Simulation summary

rutile SnO2(110), hydroxylated with 4.7 terminal OH/nm² and 4.7 bridging OH/nm², reaction O-Sn(iPr)(NMe2)2* + H2O → O-Sn(iPr)(NMe2)(OH)* + HNMe2 (co-reactant's ligand exchange; following O-H* + Sn(iPr)(NMe2)3 → O-Sn(iPr)(NMe2)2* + HNMe2; the grafted Sn is bonded to one O of the surface), 1.29 nm² slab cell
functional: RPBE//r2SCAN+rVV10
remark: not checked against measurements; charge probably enters the slab's conduction band, so it's sensitive to the k-mesh and method; sensitive to the slab's thickness
reaction energy at the most stable site found, from separated reactants to separated products: -0.65 eV

CCHCHCC* → CHCHCC* + C* on Al/Ru-terminated RuAl(110)
functional: r2SCAN+rVV10//rev-vdW-DF2
remark: not checked against measurements; the slab's lower magnetic state isn't used
surface reaction energy ΔE, each adsorbate in its own cell: -0.02 eV